Simulation summary

rhombohedral Cd₆S₅O (space group R3, rhombohedral); optB88-vdW; computed band gap: 0.59 eV